Computed values

DFT (LDA) gives the (10-10) face of w-boron nitride (thickness t = 6.6 Å) an IP of 6.05 eV.
rev-vdW-DF2 gives trigonal Ge2Sb2Se5 (P-3m1) a formation energy from the elements of -0.26 eV per atom.